SrBiGaO5 [C2/c, #15] / DFT (r2SCAN) / closest Ga–O contact distance 1.85 Å / closest Bi–O contact distance 2.06 Å / closest Sr–O contact distance 2.43 Å
strontium hexafluorosilicate (SrSiF6) [Fm-3m, #225] / DFT (r2SCAN) / occupation n_3p per Si atom 0.6 / centroid of the occupied Si 3p PDOS (E_VBM = 0) -3.97 eV / occupation n_2p per F atom 5.7 / centroid of the occupied F 2p PDOS (E_VBM = 0) -1.75 eV
CaInMo2O8 [I-4] / r2SCAN+U / C11 215 GPa / C12 130 GPa / C13 62.0 GPa / C33 140 GPa / C44 27.5 GPa / C66 1.1 GPa
YOsGeSi [P2_1/m, #11] / DFT (r2SCAN) / ε′(633 nm) 8.5 / imaginary permittivity ε″ at 633 nm 13